{"formula": "theta-Al2O3", "sg": "C2/m", "case": "(100) surface, 17.4 Å film", "xc": "PBEsol", "electron affinity [eV]": 2.67, "observed": "Al2O3 (phase not stated): electron affinity = 1 eV"}
{"formula": "Si5C", "sg": "I-4m2", "xc": "r2SCAN", "density of states within about 0.4 eV of the Fermi level [states/eV per atom]": 0.055}
{"formula": "BiSbS2Br2", "sg": "Pmn21", "xc": "PET-OMat-S+D3(BJ) (machine-learned potential)", "volume [Å³ per atom]": 26.5}
{"formula": "K8SnPbI12", "sg": "P2/m", "xc": "PBEsol", "density [g/cm³]": 4.039, "mean distance to the nearest neighbour [Å]": 3.338, "lattice constant a [Å]": 9.865, "lattice constant b [Å]": 4.494, "lattice constant c [Å]": 20.05, "β of the conventional cell [°]": 90.11}
{"formula": "1T-PtSe2", "sg": "P-3m1", "case": "sheet, 2 layers", "xc": "PBE+D3(BJ)", "ionization energy [eV]": 4.80}
{"formula": "Mg3ZnSe4", "sg": "R-3m", "xc": "HSE06@PBE", "calculated widest gap near the Fermi level [eV]": 1.744, "calculated gap between filled and empty levels [eV]": 1.744}
{"formula": "chalcopyrite-type zinc tin antimonide", "case": "Te-on-Sb substitution (Te_Sb), 1 in 16", "xc": "LDA", "remark": "doubtful: it includes the strain energy of another functional's geometry", "substitution energy [eV]": -0.03}
{"formula": "Tl3NbS2Se2", "sg": "Fmm2", "xc": "PBE0", "calculated widest gap near the Fermi level [eV]": 3.316, "calculated gap between filled and empty levels [eV]": 3.316}
{"formula": "NbMoN2", "sg": "Pmm2", "xc": "SevenNet-l3i5 (machine-learned potential)", "shear modulus (Hill average) [GPa]": 101.9, "Young's modulus (Hill average) [GPa]": 275.9, "Poisson's ratio (Hill average)": 0.354}
{"formula": "InGaAl5PAs6", "sg": "Cm", "xc": "PBE", "energy of mixing from In2Al5PAs6 and Ga2Al5PAs6 in the P1 structure [meV/atom]": 1.629, "hole mass (harmonic mean over directions) [m_e]": 0.213}
{"formula": "Ge3Sn2Si3", "sg": "Cm", "xc": "GFN1-xTB (tight binding)", "shear modulus (Hill average) [GPa]": 30.06, "Young's modulus (Hill average) [GPa]": 79.44, "highest zone-centre vibration of the computed cell [cm⁻¹]": 416.7, "energy of mixing from Ge3Si5 and Ge3Sn5 in the Cm structure [meV/atom]": 4.822}
{"formula": "(0001)-oriented hexagonal close-packed lanthanum surface", "case": "12.1 Å film", "xc": "PBE", "mean distance to the nearest neighbour [Å]": 3.606, "distance between the film's outermost nuclei [Å]": 8.985, "shortest distance between two atoms [Å]": 3.606}